Calculated properties

When thermal ALD of TiSi2 on Si/Ti-terminated C54-TiSi2(131) (axes a < b < c) from Ti(N(CH3)2)4, then Si3H8 (doses: 10 Pa for 2 s then 100 Pa for 10 s, with 5 s purges) is calculated with a mean-field microkinetic model on optB88-vdW//rev-vdW-DF2 (worse than guessing on published processes) (remark: this model missed its lab check; the model has no sink for the precursor's carbon, so any that stays limits growth; saturation is unsure, as dense layers rebuild the surface; no growth of TiSi2, with solid C favoured; that may be false, as this functional puts deposition too far uphill), the net growth per cycle (GPC) of Si at 200 °C is 0.00 atoms/nm², the net growth per cycle (GPC) of Ti at 200 °C is 0.00 atoms/nm², the net growth per cycle (GPC) of Si at 300 °C is 0.00 atoms/nm², the net growth per cycle (GPC) of Ti at 300 °C is 0.00 atoms/nm², the net growth per cycle (GPC) of Si at 400 °C is 0.00 atoms/nm² and the net growth per cycle (GPC) of Ti at 400 °C is 0.00 atoms/nm².